Simulation summary

Within r²SCAN on r²SCAN+rVV10 geometries, a surface O atom (bonded to Si, and to Al of the adsorbate; 2.2 Å below the adsorbate-free surface's top heavy atom) beside reacted AlMe3 (split into C2H6Al (on O) and CH3 (on Si)) on amorphous SiO2 with 4.1 OH per nm² (coverage 0.69 per nm²) (remark: one small patch, and a learned potential made the glass; the surface is metastable, as it has a lower form; other products may be lower) is found to have a ground-state Bader charge of O of -1.62 e and a Bader charge of O with the core hole (hole charge included) of -0.90 e. Within r2SCAN, a gold interstitial defect in monoclinic HfO2 (charge state +3) is found to have an average net Bader charge of 4 oxygen atoms at a distance of 2.0 Å from the defect centre of -1.12 e, an average net Bader charge of 2 hafnium atoms at a distance of 2.6 Å from the defect centre of 2.59 e, an average net Bader charge of 2 oxygen atoms at a distance of 2.7 Å from the defect centre of -1.34 e, an average net Bader charge of 2 hafnium atoms at a distance of 3.0 Å from the defect centre of 2.65 e, an average net Bader charge of 2 oxygen atoms at a distance of 3.1 Å from the defect centre of -1.35 e and an average net Bader charge of 2 hafnium atoms at a distance of 3.3 Å from the defect centre of 2.65 e.